First-principles data

AuSn$_{2}$Sr [#11] by r2SCAN -> B$_{0}$ 55 GPa
Ce$_{2}$HLiO$_{3}$ [#71] by r2SCAN -> formation energy relative to the convex hull 1 meV/atom, cohesive energy per atom 5.66 eV atom⁻¹, crystallographic density D$_{x}$ 6.70 g/cm^3
C$_{14}$H$_{14}$O$_{3}$S [#2] by r²SCAN+rVV10 -> 3p orbital population per S atom (occupied states) 1.7, normalized first moment of the occupied S 3p projected density of states about the VBM -6.67 eV
NbRhTa$_{14}$ [#65] by r2SCAN -> reflectivity for light of wavelength 450 nm 50 %, reflectivity for light of wavelength 550 nm 53 %, reflectivity for light of wavelength 633 nm 59 %, reflectivity for light of wavelength 650 nm 61 %
BaSr3Cu4 [P3m1] by r²SCAN+rVV10 -> E$_{form}$ -0.04 eV atom⁻¹
Cl$_{6}$InNa$_{2}$Tl [#146] by r²SCAN+rVV10 shifted to the HSE06 gap -> photon energy at which the direct absorption coefficient reaches 1 μm⁻¹ 4.43 eV, calculated onset–gap separation (E$_{onset}$ − E$_{gap}$) 0.08 eV, photon energy at which the direct absorption coefficient reaches 10 μm⁻¹ 4.50 eV, absorption coefficient at 589 nm from direct transitions 0.00 per μm, ideal solar conversion efficiency of a 0.5 micron thick PV cell without phonon-assisted absorption 0.0 %
alpha-H$_{2}$LiN by HSE06 -> calculated bandgap energy 4.88 eV
Zr2CuSb [P21/m] by r2SCAN -> lightness in the CIE L*a*b* color space 72, CIE a* 1, b* coordinate in CIELAB colour space 2, chroma in the CIE L*a*b* colour space 2
AtCl$_{3}$Nb [#71] by r²SCAN+rVV10 -> cell volume per atom 29.1 A^3/atom
CaK$_{4}$Np$_{3}$O$_{12}$ [#229] by r²SCAN+U -> largest on-site spin moment (sphere-integrated) 0.98 μB
AuEuP [#194] by r2SCAN -> absorptive part of the interband relative permittivity at 3 eV 12, absorptive part of the interband relative permittivity at 5 eV 8.1
Ag$_{3}$Ca$_{2}$MgSn$_{4}$ [#115] by r2SCAN -> wavelength at the reflectance minimum 520 nm, dip reflectance 46 %